r2SCAN+rVV10//rev-vdW-DF2 gives CHCCHCHCHCCH(a) → CHCCHCHCHCC(a) + H(a) on the Rh(100) facet (remark: the same calculation in rev-vdW-DF2 missed its lab check) an E_TS − E_IS, with the adsorbed reactant as initial state of 0.84 eV.
optB88-vdW//rev-vdW-DF2 gives N2O* dissociation to N2* + O* on CH2CHCH2/Ir(111) with 2.9 CH2CHCH2 species/nm² (1.03 nm² cell) (remark: the same calculation in rev-vdW-DF2 missed its lab check on clean surfaces' barriers) an E_TS − E_IS, with the adsorbed reactant as initial state of 0.01 eV, a reverse reaction barrier with respect to separately adsorbed products of 1.95 eV, an apparent activation barrier, referenced to the gas-phase reactant of -0.98 eV and a ΔE_TS relative to the clean surface (gas-phase reference for both) of -0.41 eV.